Computed values

| Compound | Space group | Case | Functional | Remark | Result |
|---|---|---|---|---|---|
| a-InGaZnO4 | - | O atom (neighbours Ga at 1.84 Å (which has 4 O), Ga at 1.88 Å (4 O), In at 2.29 Å (6 O), Zn at 2.39 Å (5 O); 3.27 Å from the defect) at interstitial H (charge -1; as H on metal; nearest metals Ga at 1.5 Å, Zn at 2.3 Å, Ga at 2.5 Å, Ga at 2.9 Å and Zn at 3.0 Å) | HSE06 ΔSCF on r²SCAN geometries | not checked against measurements; a learned potential made the glass; the structure isn't a minimum in HSE06; usually not the lowest form at this charge; without the cell's charged background, about 0.2 eV higher per unit of positive charge | O 1s core-level binding energy shift relative to the O average in the defect-free film 0.23 eV |
| (001) facet of monoclinic-phase HfO2, fluorinated to 7.6 bridging F per nm² | - | O atom (bonded to Mo, and to Hf of the surface) of intact adsorbed MoO2Cl2, adsorption density 0.95 nm⁻² | HSE06 ΔSCF on r²SCAN+rVV10 geometries | not checked against measurements; one of several forms of this termination; the surface is metastable, as it has a lower form; partly dissociated, with a bond stretched by over 18% | O 1s XPS chemical shift referenced to the O atom bonded to Mo in the free MoO2Cl2 molecule -1.48 eV |
| MIM capacitor with TiN(001) electrodes, amorphous HfO2 and amorphous SiO2 dielectrics and 1.7 added O per nm² | - | O atom (bonded to 2 Si at 1.66 to 1.68 Å and 1 Ti at 2.41 Å; 2.3 Å into the amorphous SiO2 from the electrode's outer plane) in a stack | PBEsol ΔSCF on r²SCAN geometries | atoms' shifts narrowly missed their lab check; one small model of the interface; the shift's zero is unsure by a few tenths of an eV; includes this model's interface dipole | oxygen 1s binding energy minus its average over the amorphous HfO2 region 3 to 5.5 Å away from the metal 1.65 eV; initial-state shift of the oxygen 1s binding energy from its average in the amorphous HfO2 at distances of 3 to 5.5 Å from the metal 0.66 eV; final-state term of ΔE_B(O 1s) relative to the mean line 3–5.5 Å from the metal in a-HfO2 0.99 eV |
| pristine β-Si3N4(0001) | - | O atom (in OH; bonded to H, and to Si of the surface; donating an H bond to N) of reacted H2O (split into OH (on Si) and H (on N)), adsorption density 0.67 nm⁻² | r²SCAN ΔSCF on r²SCAN+rVV10 geometries | not checked against measurements; the surface is metastable, as it has a lower form; other products may be lower | oxygen 1s core-electron binding energy shift (ΔCEBE) from O bonded to 2 H in gaseous H2O -2.86 eV; O 1s binding-energy shift excluding final-state relaxation, relative to O coordinated to 2 H in gaseous H2O -0.12 eV; screening contribution to the O 1s binding energy shift with respect to O bound to 2 H atoms in gaseous H2O -2.74 eV |
| amorphous Ga-Zn-O with Ga:Zn = 1:1 | - | O atom (neighbours Ga at 1.80 Å (which has 4 O), Ga at 1.89 Å (5 O), Ga at 1.94 Å (3 O); 3.1 Å from the defect) at an O vacancy holding one H (charge -1; as H on metal; the missing O was bonded to 2 Ga and 2 Zn; nearest metals Ga at 1.5 Å, Ga at 1.6 Å, Zn at 1.9 Å, Zn at 2.4 Å and Zn at 2.9 Å) | LAK ΔSCF on r²SCAN geometries | not checked against measurements; a learned potential made the glass; metals trap two of the electrons, and in HSE06 such forms are almost never as stable as charge +1; without the cell's charged background, about 0.2 eV higher per unit of positive charge | O 1s core-level binding energy shift relative to the O average in the defect-free film -0.70 eV |
| non-crystalline Al2O3 layer over a non-crystalline InGaZn4O7 underlayer | - | O atom (bonded to 2 Al at 1.73 to 1.78 Å and 1 Zn at 1.91 Å; 2.9 Å from the defect's centre; 0.8 Å into the amorphous Al2O3 from the interface) at an O vacancy with added 2 H (charge +2; 0.1 Å into the amorphous Al2O3 from the interface) in a stack | PBEsol ΔSCF on HSE06 geometries | atoms' shifts narrowly missed their lab check; one small model of the interface; includes a wider rearrangement of the stack; atoms move off their sites; includes this model's interface dipole | O 1s binding energy shift relative to the average inside the defect-free amorphous InGaZn4O7 0.82 eV; O 1s binding energy shift due to initial-state effects, relative to the line averaged over the interior of the amorphous InGaZn4O7 before the defect is introduced -0.22 eV; O 1s final-state shift, referenced to the mean peak position in the interior of the pristine amorphous InGaZn4O7 1.04 eV |
| amorphous In-Ga-Zn oxide (In:Ga:Zn = 3:2:1) | - | O atom (of those within 4 Å) whose 1s level changes most at an O vacancy holding one H (charge +1) | HSE06 ΔSCF on r²SCAN geometries | not checked against measurements; a learned potential made the glass; without the cell's charged background, about 0.2 eV higher per unit of positive charge; some sites include a lasting rearrangement of the glass | mean O 1s core-level binding-energy shift over 6 sites (relative to the O mean in the defect-free film) 0.78 eV; minimum ΔE_B(O 1s) over 6 sites, referenced to the mean for O in the defect-free film -0.18 eV; XPS binding-energy shift of O 1s from the oxygen average in the defect-free film (highest value among 6 sites) 1.63 eV |
| orthorhombic Hf0.5Zr0.5O2(100) on amorphous SiO2 | - | O atom (bonded to 2 Hf at 2.10 to 2.31 Å and 2 Zr at 2.13 to 2.25 Å; 2.8 Å into the orthorhombic Hf0.5Zr0.5O2 from the interface) in a stack | PBEsol ΔSCF on HSE06 geometries | atoms' shifts narrowly missed their lab check; one small model of the interface; the alloy is an ordered stand-in | O 1s core-electron binding-energy shift ΔE_b against the site-averaged value inside orthorhombic Hf0.5Zr0.5O2 0.12 eV; initial-state part of the O 1s shift (relative to the mean line inside the orthorhombic Hf0.5Zr0.5O2) 0.05 eV; final-state (screening) part of the O 1s shift (relative to the mean line inside the orthorhombic Hf0.5Zr0.5O2) 0.07 eV |
| hydroxylated wurtzite ZnO(0001), with 5.6 bridging OH per nm² | - | surface O atom (bonded to 4 Zn; 2.1 Å below the surface's top heavy atom; one of 6 alike) | PBEsol ΔSCF on r²SCAN+rVV10 geometries | the slab has an unscreened polarization field; the slab's own field lowers the top's lines by roughly 0.2 eV against the substrate's | E_B(O 1s) − E_B(substrate O 1s) -0.23 eV |
| alpha-alumina | #167 | Al_i defect, charge +3, atom: O with 5 Al at 1.85 to 2.15 Å, 1.9 Å from the defect | HSE06 ΔSCF on r²SCAN geometries | such values missed their lab check | change in oxygen 1s binding energy from its perfect-crystal value 1.94 eV |
| (101) face of alpha-cristobalite SiO2 carrying 4.9 hydroxyls per square nanometre as single silanols | - | O atom (bonded to V; accepting an H bond from O) of intact adsorbed VOCl3, adsorption density 0.61 nm⁻² | HSE06 ΔSCF on r²SCAN+rVV10 geometries | not checked against measurements | O 1s XPS chemical shift referenced to the O atom bonded to V in the free VOCl3 molecule -0.89 eV |
| zinc-blende GaAs | F-43m | O on As's site next to O on As's site, charge +2, atom: O with 3 Ga at 1.98 to 2.03 Å, part of the defect | r²SCAN ΔSCF | such values missed their lab check; one k-point can split like atoms by about 0.3 eV | O 1s BE shift referenced to the oxygen-on-arsenic defect with charge +1 0.21 eV; O 1s BE shift due to initial-state effects, relative to the O-on-As defect at q = +1 0.14 eV; O 1s XPS shift due to final-state effects (referenced to oxygen substituting for arsenic in the +1 charge state) 0.07 eV |
| bixbyite In2O3 | Ia-3 | Ge on In's site next to interstitial F, charge 0, on the In site with 6 O at 2.18 Å, atom: O with 1 Ge at 1.94 Å and 3 In at 2.18 to 2.29 Å, 1.9 Å from the defect | HSE06 ΔSCF on r²SCAN geometries | such values missed their lab check | change in oxygen 1s binding energy from its perfect-crystal value 0.40 eV |
| non-crystalline Al2O3 layer over a non-crystalline InGaZnO4 underlayer | - | O atom (bonded to 3 Al at 1.81 to 1.88 Å; 4.8 Å into the amorphous Al2O3 from the interface) in a stack | PBEsol ΔSCF on HSE06 geometries | atoms' shifts narrowly missed their lab check; one small model of the interface; the band offset between the layers probably has the wrong sign | O 1s core-electron binding energy shift (ΔCEBE), with the a-InGaZnO4 interior average set to zero 0.07 eV; O 1s binding-energy shift in the initial-state approximation, referenced to the mean line inside the amorphous InGaZnO4 layer -1.22 eV; screening contribution to the O 1s binding energy shift relative to the average in the amorphous InGaZnO4 interior 1.29 eV |
| adsorbate-free Rh (111) facet | - | O atom (in H2O; bonded to 2 H, and to Rh of the surface) of reacted H2O2 (split into O (on Rh) and H2O (on Rh)), adsorption density 1.01 nm⁻² | r²SCAN ΔSCF on r²SCAN+rVV10 geometries | not checked against measurements; other products may be lower | O 1s core-level shift relative to O bonded to H and O in gas-phase H2O2 (adsorbate-free surface's work function added) -2.58 eV; initial-state part of the O 1s shift (relative to O bonded to H and O in gaseous H2O2, after adding the adsorbate-free surface's work function) 0.64 eV; final-state (screening) part of the O 1s shift (relative to O bonded to H and O in gaseous H2O2, after adding the adsorbate-free surface's work function) -3.22 eV |
| a-Al2O3/ZnO(11-20) heterostructure | - | mean line of the regular O atoms inside the amorphous Al2O3 in a stack | PBEsol ΔSCF on HSE06 geometries | one small model of the interface; includes this model's interface dipole | ΔE_B(O 1s) referenced to the average line position inside the ZnO 0.49 eV |
| GeO2-on-germanium system with (110) substrate orientation | - | O atom (bonded to 2 Ge at 1.74 to 1.79 Å with an angle of 132°; 0.1 Å into the amorphous GeO2 from the interface) in a stack | PBEsol ΔSCF on HSE06 geometries | atoms' shifts narrowly missed their lab check; one small model of the interface | O 1s core-electron binding energy shift (ΔCEBE), with the a-GeO2 interior average set to zero -0.80 eV; O 1s binding-energy shift in the initial-state approximation, referenced to the mean line inside the amorphous GeO2 layer 0.05 eV; screening contribution to the O 1s binding energy shift relative to the average in the amorphous GeO2 interior -0.85 eV |
| a-Ga2O3 | - | O atom (neighbours Ga at 1.87 Å (which has 4 O), Ga at 1.90 Å (4 O), Ga at 1.92 Å (4 O); 2.81 Å from the defect) at an O vacancy (charge 0; the missing O was bonded to 3 Ga; nearest metals Ga at 1.5 Å, Ga at 1.6 Å, Ga at 2.2 Å, Ga at 3.4 Å and Ga at 3.5 Å) | LAK ΔSCF on r²SCAN geometries | not checked against measurements; a learned potential made the glass | O 1s core-level binding energy shift relative to the O average in the defect-free film 0.75 eV |
| hydroxylated anatase TiO2 (001) facet with 4.7 singly coordinated OH groups per nm² | - | O atom (in C9H21O6Ti; bonded to H and O; donating an H bond to O) of the adsorbed product of the step O-Ti(OiPr)3* + O3 → O-Ti(OiPr)2(OCMe2-OOOH)* (earlier: Ti(OiPr)4 binds at O-H and loses OiPr as iPrOH), adsorption density 0.78 nm⁻² | r²SCAN ΔSCF on r²SCAN+rVV10 geometries | not checked against measurements; the real surface's full reconstruction is left out; the product may have lower forms; less sure, as electrons probably drifted into a level that the hole pulls down | O 1s XPS chemical shift referenced to the O-bonded O atom of gas-phase O3 -2.64 eV; final-state contribution ΔE_final to the O 1s BE shift from O bonded to a neighboring O in gaseous O3 -1.64 eV |
| amorphous In-Ga-Zn-O (In:Ga:Zn = 4:1:1) | - | O atom (neighbours Ga at 1.88 Å (which has 4 O), In at 2.22 Å (6 O), Zn at 2.28 Å (5 O), In at 2.35 Å (6 O)), quenched, defect-free, sample ID 3 | HSE06 ΔSCF on r²SCAN geometries | not checked against measurements; a learned potential made the glass | O 1s core-level binding energy shift relative to the O average in the defect-free film 0.02 eV |
| amorphous In-Ga-Zn-O (In:Ga:Zn = 1:2:1) | - | O atom (neighbours Ga at 1.84 Å (which has 5 O), Zn at 1.96 Å (4 O), In at 2.10 Å (5 O); 2.51 Å from the defect) at an O vacancy holding one H (charge -1; as H on metal; the missing O was bonded to 3 Ga; nearest metals In at 1.6 Å, Zn at 1.7 Å, In at 2.6 Å, Ga at 2.7 Å and Zn at 3.9 Å) | HSE06 ΔSCF on r²SCAN geometries | not checked against measurements; a learned potential made the glass; metals trap two of the electrons, and in HSE06 such forms are almost never as stable as charge +1; without the cell's charged background, about 0.2 eV higher per unit of positive charge | O 1s core-level binding energy shift relative to the O average in the defect-free film -0.18 eV |
| clean RuAl(110) surface | - | O atom (bonded to H and C, and to Ru of the surface) of intact adsorbed HCOOH, adsorption density 1.00 nm⁻² | PBEsol ΔSCF on r²SCAN+rVV10 geometries | not checked against measurements; at best metastable, as a reacted form is lower | oxygen 1s binding energy plus the work function of the adsorbate-free surface, relative to the 1s binding energy of oxygen bonded to hydrogen and carbon in HCOOH vapor -2.57 eV |
| a-HfO2 between two TiN(001) contacts (5.2 extra O/nm²) | - | O atom (bonded to 3 Hf at 2.13 to 2.18 Å and 1 La at 3.04 Å; bonded to the added La; 4.8 Å into the amorphous HfO2 from the electrode's outer plane) at La on Hf's site (2.9 Å into the amorphous HfO2 from the electrode's outer plane) in a stack | PBEsol ΔSCF on r²SCAN geometries | atoms' shifts narrowly missed their lab check; one small model of the interface; the stack has a lower, rebuilt form; includes a wider rearrangement of the stack; atoms move off their sites; the shift's zero is unsure by a few tenths of an eV | E_B(O 1s) − ⟨E_B⟩(O 1s in defect-free amorphous HfO2, 3–5.5 Å from the metal) 0.15 eV; initial-state O 1s binding-energy shift with respect to the mean peak position 3–5.5 Å from the metal in amorphous HfO2 without the defect 0.22 eV; final-state contribution to the O 1s core-level shift relative to the average line 3 to 5.5 Å from the metal in defect-free amorphous HfO2 -0.07 eV |
| orthorhombic Hf0.5Zr0.5O2 between TiN(111) electrodes with 5.6 more O per nm² | - | O atom (bonded to 3 Ti at 2.21 to 2.28 Å and 2 Zr at 2.23 to 2.24 Å; 2.5 Å from the defect's centre; 1.4 Å outside the electrode's outer plane that the polarization points away from) at an O vacancy (3.8 Å into the orthorhombic Hf0.5Zr0.5O2 from the electrode's outer plane that the polarization points away from) in a stack | PBEsol ΔSCF on r²SCAN geometries | atoms' shifts narrowly missed their lab check; one small model of the interface; the oxide has a head-to-head domain wall | E_B(O 1s, with defect) − E_B(O 1s, same atom without defect) 0.30 eV; O 1s core-level shift in the initial-state approximation, with respect to the same atom in the absence of the defect 0.31 eV; final-state component of the O 1s CLS vs. the same atom in the defect-free cell -0.01 eV |